Within r2SCAN (VASP, relaxed), Se for Si in the film (site 2, with 4 Si as neighbours) at a contact of amorphous Ti0.50Si0.50 on Si, sample 18 is found to have an impurity segregation energy from the bulk of -1.03 eV, an electron SBH shift of -0.742 eV and a volume expansion caused by the dopant of 3.96 Å3.